{"compound": "La₅Au₂Bi₃Sb₂", "space_group": "R3m", "method": "r2SCAN+D4", "bulk modulus B [GPa]": 61}